calcium lanthanum copper arsenide CaLaCu₂As₂ (P3̄m1)
functional: HSE
remark: without LO-TO splitting
top optical phonon: 227 cm-1

HfTaTi3Ir (R3m)
functional: GGA-PBEsol
density of states within about 0.4 eV of the Fermi level: 0.966 states/eV per atom
highest zone-centre vibration of the computed cell: 395.8 cm⁻¹
energy of mixing from Ta2Ti3Ir and Hf2Ti3Ir in the R-3m structure: -0.036 meV/atom

ordered Cd₀.₂₅Hg₀.₇₅S₀.₂₅Te₀.₇₅ (Amm2), -0.8% biaxial strain in the (001) plane
functional: PET-OMAD-S (machine-learned potential)
remark: without LO-TO splitting
top optical phonon: 221 cm-1

Zr2N (Pnnm)
functional: rev-vdW-DF2
volume: 16.0 Å³/atom

HfZr2Ga3Al6 (Fmmm)
functional: r²SCAN
density: 5.854 g/cm³
mean distance to the nearest neighbour: 2.754 Å
lattice constant a: 5.516 Å
lattice constant b: 9.091 Å
lattice constant c: 16.56 Å
mean distance from Hf to its 12 nearest neighbours: 2.914 Å

barium oxide BaO₃ (Aea2)
functional: r2SCAN+D3(BJ)
hole mass (harmonic mean over directions): 2.399 m_e

HfS₃Se₃Zr₂ (P3m1)
functional: rev-vdW-DF2
remark: doubtful: it includes the strain energy of another functional's geometry
energy of formation: -1.54 eV/atom

CuAu-type CuInS₂, +1% biaxial strain in the (100) plane
functional: SCAN
calculated band gap: 0.19 eV
lab value: unstrained CuInS2 (tetragonal, I-42d): band gap = 1.5 eV (direct)

Ti-Nb-Al compound TiNbAl (P6₃/mmc)
functional: LDA
energy of formation: -0.34 eV/atom

alpha-O₇V₂Zn₂ (C2/c), -1% uniaxial strain along [001]
functional: GGA-PBEsol
lowest optical phonon at the zone centre (negative if imaginary): 71.22 cm⁻¹
mean electronic relative permittivity: 4.482
long-wavelength refractive index (mean over directions): 2.117

Nb-Mo compound NbMo₃ (Fm3̄m)
functional: PET-OMat-S (machine-learned potential)
longitudinal speed of sound in a polycrystal: 6.044 km/s
transverse speed of sound in a polycrystal: 3.088 km/s
elastic Debye temperature: 405.9 K

S₅TeZr₃ (P3m1)
functional: optPBE-vdW
elastic constant C33: 29.74 GPa
elastic constant C44: 7.12 GPa
Poisson's ratio (Hill average): 0.237

As₂HfNbSi₂ (P4mm)
functional: WC
volume: 16.6 Å³/atom

silver aluminum selenide AgAlSe₂ (P4₂/m)
functional: HSE06+BSE
refractive index at 589 nm with excitons: 2.421
lab value: AgAlSe2 (chalcopyrite, I-42d): refractive index = 2.47

lithium silver gold oxide Li₆AgAuO₂ (P6̄m2)
functional: SevenNet-0 (machine-learned potential)
volume: 14.5 Å³/atom

As₃Ga₄N (Amm2)
functional: r²SCAN
lowest optical phonon at the zone centre (negative if imaginary): 59.75 cm⁻¹

Mg-Y-Lu compound Mg₃Y₂Lu (P4/mmm)
functional: optB88-vdW
density of states within about 0.2 eV of the Fermi level: 1.244 states/eV per atom

δ1-MoN
functional: r²SCAN
remark: without LO-TO splitting
top optical phonon: 504 cm-1

Ba₃Bi₂Ca₃H₃Sb (R32), at 8 GPa
functional: GGA-PBEsol
volume: 23.6 Å³/atom

lanthanum copper nitride LaCuN (P4/nmm)
functional: HISS
remark: without LO-TO splitting
top optical phonon: 463 cm-1

Ti-Rh-In compound Ti₄RhIn (P4/mmm)
functional: r²SCAN
energy of formation: -0.43 eV/atom

alpha-NaFeO2-type HfN₂Sr, +2% biaxial strain in the (0001) plane, other dimensions held
functional: r²SCAN
energy relative to the unstrained cell: 14.12 meV/atom
mean in-plane stress, positive in tension: 7.915 GPa

calcium cadmium copper oxide CaCdCu₄O₆ (Pmm2)
functional: HSE
density of states within about 0.4 eV of the Fermi level: 0.202 states/eV per atom

Zn-Pt-Ga compound ZnPt₂Ga (I4/mmm)
functional: GGA-PBEsol
lowest optical phonon at the zone centre (negative if imaginary): 22.89 cm⁻¹